First-principles data

| formula | space group | system | method | remark | binding energy of one added Ca atom [eV] | voltage for one added Ca atom [V] |
|---|---|---|---|---|---|---|
| In4As3P | Pmm2 | interstitial Ca | r²SCAN+rVV10 | may include the filling of a band | -0.67 | -0.33 |